Simulation summary

Formula  Symmetry  Case  Functional  Remark  Result
Y₅Sc₄In₄ (101) surface  I4/m, no. 87  13.2 Å thick film  r²SCAN  -  workfunction 3.2 eV
InGaAl₃N₅  Imm2, no. 44  neutral Ga_{In}, pure-element reservoirs, 50-atom supercell  HSE  -  defect formation enthalpy ΔH_f -1.5 eV
CuNiO₂  -  slab model of the (100) surface, film thickness ~7 Å, plane indexed on the ordered lattice  HSE  doubtful  max. atomic spin moment m_s 1.636 μ_B
Ba₆Mg₂In (100) surface  Fmmm, no. 69  9.1 Å thick film  BLYP  -  workfunction 0.9 eV
SrYIr₄  F-43m, no. 216  Lu_{Y}, 1 in every 4 substituted  r2SCAN+D3(BJ)+SOC  -  electronic DOS in a window of about ±0.4 eV centered on the Fermi energy 0.764 states/eV per atom
In₆GaAs₂PSb₄  Cm, no. 8  -  r²SCAN  -  ρ 5.494 g/cm^3; mean NN distance 2.650 Å; unit cell dimension a 19.32 Å; unit-cell edge length b 4.440 Å; lattice parameter c 10.83 Å; β (conventional cell) 111.8 °
TaAs₂ (tantalum diarsenide)  I4/mmm, no. 139  (100) surface, 10.2 Å thick film  optB88-vdW  -  workfunction 4.6 eV
LiRh₄GaO₈  F-43m, no. 216  neutral Ga_{Rh}, pure-element reservoirs, 56-atom supercell  r2SCAN+rVV10  -  defect formation enthalpy ΔH_f -3.2 eV